Calculated properties

crystal & symmetry & case & theory & remark & result \\
\hline
Ag2CuAl2 & R-3m & (10-11) surface, 9.9 Å film & DFT-LDA & doubtful: it includes the strain energy of another functional's geometry & surface energy 1.14 J/m2 \\
Ti5Co2 & P-1 & Sc substituting for Ti (12-fold site), 1 in 20 & r2SCAN meta-GGA & - & lattice constant a 5.705 Å; lattice constant b 5.596 Å; lattice constant c 7.323 Å; mean distance from the doped site to its 12 nearest neighbours 2.810 Å; change in volume per atom -0.157 % \\
tetragonal BaAg2Al2 (100) surface & P4/nmm & thickness t = 9.2 Å & HSE06 hybrid DFT & - & theoretical band gap 0.00 eV \\
orthorhombic Ga5AlAs2Sb4 & Pmm2 & Cu_i⁰ center, 24-atom supercell & r2SCAN meta-GGA & - & largest shift of a host atom 0.075 Å \\
tetragonal CoPdNi2 & P4/mmm & - & r2SCAN meta-GGA & - & magnetic moment 0.92 μB/atom \\
ZrNi4In & F-43m & Ga substituting for In, 1 in 4 & HSE06 hybrid DFT & - & substitution energy -0.24 eV \\
rhombohedral SnSi3CGe3 & R3m & In_Sn center, 1 out of 4 & r2SCAN+SOC & doubtful: it includes the strain energy of another functional's geometry & substitution energy -0.12 eV \\
tetragonal Nb5Ru & P4/mmm & - & PET-OMat-S (machine-learned potential) & - & lowest optical phonon at the zone centre (negative if imaginary) 75.45 cm⁻¹ \\
Ni2Sn & P63/mmc & (10-10) surface, 11.0 Å film & DFT-LDA & doubtful: it includes the strain energy of another functional's geometry & surface energy 1.91 J/m2 \\
orthorhombic MgHf2In3 (100) surface & Cmmm & thickness t = 6.2 Å & r2SCAN meta-GGA & - & work function 4.12 eV \\
cubic YScIrNi & F-43m & - & rev-vdW-DF2 & - & density of states within about 0.2 eV of the Fermi level 0.542 states/eV per atom; mean Fermi velocity 5.742 10⁵ m/s \\
ZrTeHI & - & Se_Te center in a sheet, 1 out of 9 & DFT (PBEsol) & - & theoretical widest gap near the Fermi level 1.577 eV; theoretical gap between filled and empty levels 1.577 eV \\